compound, space group, case, method, remark, result
gas-phase dissociative ionization e⁻ + La(tBu)Cl2 → La(tBu)Cl + Cl⁺ + 2 e⁻, -, -, B2GP-PLYP-D3(BJ)//ωB97X-D3(BJ), not checked against measurements, thermochemical threshold energy at 0 K 18.27 eV
an adlayer of CH3O on Al-terminated Al3Ti(110), -, 1.4 nm² cell, rev-vdW-DF2, "the surface itself rearranges; may be far too high, as forms that rebuild the surface were set aside", work function (12.9 per nm²) 2.52 eV; mean Bader charge per adsorbate (12.9 per nm²) -0.91 e
non-crystalline InGaZnO4 formed by cooling at 270 kelvin per picosecond, -, "In atom (bonded to 5 O; to 6 O without the defect; 2.41 Å from the defect) at an O vacancy holding one H (charge +1; as H on metal; the missing O was bonded to 1 In and 3 Zn; nearest metals Zn at 1.9 Å, Zn at 1.9 Å, Zn at 2.3 Å, In at 2.4 Å and Ga at 3.6 Å)", HSE06 on r2SCAN geometries, "such values missed their lab check, which had only other elements; a learned potential made the glass", quadrupole coupling C_Q of ¹¹⁵In 310 MHz
the reaction CH2CHCH* → C2H2* + CH2* on Si-terminated NiSi2(111), -, -, rev-vdW-DF2, -, C-C distance in the transition state (breaking bond) 2.38 Å; magnitude of the transition state's imaginary frequency (rigid slab) 339 cm-1; net Bader charge on the adsorbate in the transition state -2.04 e; zero-point correction to the forward barrier -0.12 eV
SiCl3* dissociation into SiCl2* and Cl* on the Si-terminated C49-TiSi2(021) surface (a < c < b), -, -, rev-vdW-DF2, this method missed its lab check, activation barrier from the adsorbed reactant 0.35 eV
near-interface N dangling bond back-bonded to three Ga for Si3N4 on polar GaN faces, -, "d = 1.0 Å into GaN from interface #2, GaN(000-1) (N face)–Si3N4, ε_F at VBM(GaN), ref. H2 molecule", HSE06 hybrid DFT, one site in one model; the defect moves or rebonds away from this site; not checked against measurements, formation energy from the H-passivated site (charge +1) 0.11 eV; formation energy from the H-passivated site (charge -1) 2.85 eV
α-calcium fluoride, -, "(V_Ca + V_F) complex, charge state -1", r2SCAN meta-GGA, "such values missed their lab check, which had only other elements", initial-state Ca 2p binding-energy shift from the perfect crystal (mean over 3 atoms 4.0 Å from the defect's centre) -0.58 eV; initial-state Ca 2p binding-energy shift from the perfect crystal (one atom 4.8 Å from the defect's centre) -0.71 eV
Ga2O3 in the amorphous state, -, "O atom (bonded to 3 Ga; 3.06 Å from the defect) at an O vacancy holding two H (charge 0; as two H on metals; the missing O was bonded to 4 Ga; nearest metals Ga at 1.8 Å, Ga at 2.1 Å, Ga at 2.2 Å, Ga at 2.3 Å and Ga at 3.2 Å)", HSE06 on r2SCAN geometries, such values missed their lab check; a learned potential made the glass, quadrupole coupling C_Q of ¹⁷O 5.37 MHz
pristine Ru(0001), -, "reaction [C5H7O2]* + Ru(C6H6)(chd) → [C5H7O2]Ru(C6H6)* + chd (Ru(C6H6)(chd) = (benzene)(1,3-cyclohexadiene)ruthenium) at a full inhibitor layer of acetylacetone (enol) (bound by Hacac → C5H7O2* + ½ H2; 2.5 per nm²), 1.57 nm² supercell", r2SCAN+rVV10, not checked against measurements, reaction energy (from the separated reactants to the separated products) 2.02 eV
Heusler Pd2ScAl, Fm-3m, r2SCAN structure, HSE06 + Boltzmann transport with a constant mean free path, not checked against measurements; the lattice has imaginary phonons at 295 K in one or more functionals, "transverse orbital magnetoresistance Δρ/ρ (averaged over three axes, with field times mean free path at 100 T nm) 0.86 %; transverse orbital magnetoresistance Δρ/ρ (averaged over three axes, with field times mean free path at 1000 T nm) 26 %; longitudinal orbital magnetoresistance Δρ/ρ (averaged over three axes, with field times mean free path at 100 T nm) 0.25 %; longitudinal orbital magnetoresistance Δρ/ρ (averaged over three axes, with field times mean free path at 1000 T nm) 6.9 %"
GeO2/Ge(001), -, mean line of the regular O atoms inside the amorphous GeO2 in a stack, HSE06 ΔSCF, one small model of the interface, "core-level O 1s binding energy (from the valence band maximum of Ge, calibrated to one measured line) 531.34 eV"
an intermediate of the gas-phase ligand exchange Al(CH3)2Cl + AlH3 → AlH(CH3)Cl + AlH2(CH3), -, "singlet, with both the old and the new bonds", ωB97X-D3(BJ), -, Al-C distance (bond that the reaction breaks) 2.10 Å; Al-C Mayer bond order (bond that the reaction breaks) 0.62; Al-H distance (bond that the reaction breaks) 1.72 Å; Al-H Mayer bond order (bond that the reaction breaks) 0.47; Al-H distance (bond that the reaction forms) 1.72 Å; Al-H Mayer bond order (bond that the reaction forms) 0.46
hydroxylated (101) face of α-cristobalite SiO2 with 4.9 OH nm⁻² present as single silanols, -, "band of the O-H stretch of hydrogen-bonded OH bonded to Hf and Si (one mode per cell) at the reacting site after the step O-H* + HfBr4 → O-HfBr3* + HBr, cell area 1.6 nm²", r2SCAN+rVV10, not checked against measurements; the product may have lower forms, "infrared intensity (per cell, field normal to the surface) 0.5 km/mol"
gas-phase reaction Mo(OtBu)6 + NH3 → Mo(NH2)(OtBu)5 + tBuOH, -, -, ωB97M(2)//PBE0-D3(BJ), not checked against measurements, reaction enthalpy at 298 K 41.7 kJ/mol
γ-indium monoselenide, R3m, "point defect Sn_Se, site 3a, first coordination shell 3 × In, average site–In distance 2.65 Å", DD-RSH-CAM, a further charge may be stable, highest stable charge 0.00 e
baddeleyite (zirconia), -, "(H_i + O_i) complex, charge +1, at a 3-fold site of O, C1 symmetry, local vibrational mode: the highest of 3, mainly a stretch of O-H", r2SCAN meta-GGA, the neighbours' giving way would lower it by roughly 2%, anharmonic fundamental wavenumber (along this mode alone) 3365 cm-1; anharmonic first-overtone wavenumber 6528 cm-1; anharmonic fundamental wavenumber (with D in place of H) 2486 cm-1; anharmonic H/D wavenumber ratio 1.353; anharmonic change of the wavenumber (from the harmonic one) -5.4 %
amorphous 10:1:1 indium-gallium-zinc oxide, -, "Ga atom (bonded to 4 O; 2.69 Å from the defect) at interstitial H (charge +1; as a hydroxyl; nearest metals In at 2.6 Å, In at 2.6 Å, Ga at 2.7 Å, In at 3.1 Å and Zn at 3.2 Å)", r2SCAN meta-GGA, "not checked against measurements; a learned potential made the glass; without the cell's charged background, about 0.2 eV higher per unit of positive charge; with the core hole its sign may differ", initial-state Ga 1s binding-energy shift (relative to its element's mean in the defect-free film) -0.04 eV; initial-state Ga 1s binding-energy shift (relative to the same atom without the defect) 0.11 eV
Ir(211) slab with adsorbed atomic P, -, -, optB88-vdW//rev-vdW-DF2, the same calculation in rev-vdW-DF2 missed its lab check, formation energy (against PH3(g) and H2(g)) -2.61 eV
C6H6 adlayer on the Mo/N-terminated β-Mo2N(001) surface, -, surface cell area 1.62 nm², rev-vdW-DF2, "not checked against measurements; at best metastable in rev-vdW-DF2; a forced packing, past saturation", mean adsorption energy per adsorbate (negative if bound) (3.1 per nm²) -1.40 eV; mean adsorption energy per adsorbate (negative if bound) (3.7 per nm²) -0.35 eV
tetragonal (P42/nmc) Hf0.5Zr0.5O2 with La on 12.5% of the cation sites and Nb on 12.5% of the cation sites, -, "stress-free, one quasi-random Hf12Zr12La4Nb4O64 cell", r2SCAN+rVV10, "not checked against measurements; the tetragonal cell is distorted, and is tetragonal only on average", mean optical permittivity 5.00
cubic diamond (carbon), -, "point defect As_C, spin-polarized, total moment 0 μB at charge state +1 and 1 μB at charge state 0", HISS, this method missed its lab check, transition level above valence band (+1/0) 5.78 eV; transition level below conduction band (+1/0) 0.24 eV
IrPdB, Fdd2, "r2SCAN structure, axes c < a < b", GGA-PBEsol, -, ballistic conductance per area (across the (111) plane) 0.468 ×10¹⁵ S/m²
gas-phase reaction SiH2I2 + H2O → SiHI2(OH) + H2, -, -, CCSD(T)//PBE0-D3(BJ), -, reaction enthalpy at 298 K -88.8 kJ/mol
the gas-phase dissociation CH3CHF → CHF + CH3, -, parent molecule: 1-fluoroethyl radical, PBE0-D3(BJ)//ωB97X-D3(BJ), not checked against measurements, bond dissociation energy at 0 K 4.06 eV
MoOI2 adsorbed on Mo(321), -, -, detailed balance with unit sticking on rev-vdW-DF2, "this method missed its lab check on binding energies; a bond is so stretched that an adsorbate may be little more than its pieces; some starts fell apart, so it may be short-lived", log10 of the desorption rate constant in s⁻¹ (200 °C) -59.8; log10 of the desorption rate constant in s⁻¹ (300 °C) -46.1; log10 of the desorption rate constant in s⁻¹ (400 °C) -36.5
NH2/NH-terminated β-Si3N4(0001) with 6.0 NH2 nm⁻² and 6.0 NH nm⁻², -, "adsorbed product of the step N-H* + InMe3 → N-InMe2* + CH4, coverage = 0.67/nm2", r2SCAN on r2SCAN+rVV10 geometries, the product may have lower forms, shift of the vacuum level by the adsorbate (relative to the adsorbate-free surface) 0.41 eV
Si(CH2NH2)(OH)2–OSiH3 in an aqueous environment, -, "before any attack on the bond shown by the dash, its lowest tautomer has a proton moved", ωB97M-V/SMD//B3LYP-D4, -, Si-O Wiberg bond order (bond to the leaving group) 0.64; intrinsic atomic orbital charge on the central Si 1.78 e; intrinsic atomic orbital charge on the leaving O -1.04 e; HOMO energy -9.810 eV; LUMO energy (may be a diffuse state) 0.819 eV
α-PdCl2(110) slab, -, "reaction Pd* + 2 Cl* + Hacac(g) → Pd vacancy + PdCl(acac)(g) + HCl(g) at a top Pd atom (originally bonded to 4 Cl), 1.55 nm² surface cell", HSE06-D3(BJ)//r2SCAN+rVV10, r2SCAN+rVV10 missed its lab check on which materials etch, overall reaction energy per atom removed 5.12 eV
H-covered Ge(001)-2×1, -, "reaction SiCl2(g) + H* → SiHCl2* (insertion in a surface bond) at a surface Sn atom next to Ge, 2.56 nm² cell", r2SCAN+rVV10, -, zero-point correction to the activation barrier (from the adsorbed state) -0.02 eV; zero-point correction to the transition-state energy (relative to the separated reactants) 0.02 eV; zero-point correction to the adsorption energy before reaction 0.04 eV; zero-point correction to the reaction energy (from the separated reactants to the product) 0.10 eV
gaseous Y(OMe)3, -, name: trimethoxoyttrium, ωB97M-V//ωB97X-D3(BJ), -, change in the cation's energy on relaxing from the neutral's geometry -0.66 eV; change in the anion's energy on relaxing from the neutral's geometry -0.16 eV
aqueous equilibrium [Cu(SO4)(H2O)3]⁻ + SO4²⁻ ⇌ [Cu(SO4)2]³⁻ + 3 H2O, -, "ligand, in any protonation state: sulfate", PBE0-D3(BJ)/SMD//B3LYP-D4 with no outer waters, the same calculation in ωB97M-V/SMD missed its lab check; the method's mean absolute error on like measurements is 8.8 log units, log10 of the binding constant at 25 °C 5.0
an S vacancy near the interface of amorphous Al2O3 on monolayer MoS2, -, "1.5 Å into the monolayer MoS2 from interface 1, total charge 0, reaction: the S vacancy + H2 → 2 H on its cations", r2SCAN+rVV10 + harmonic transition-state theory, one path at one site in one model; a lower spin state wasn't relaxed; only H's modes are counted; no tunnelling; not checked against measurements, "kinetic isotope effect on the forward rate, hydrogen over deuterium (at 125 °C) 1.5; kinetic isotope effect on the forward rate, hydrogen over deuterium (at 400 °C) 1.6; kinetic isotope effect on the reverse rate, hydrogen over deuterium (at 125 °C) 1.0; kinetic isotope effect on the reverse rate, hydrogen over deuterium (at 400 °C) 1.1"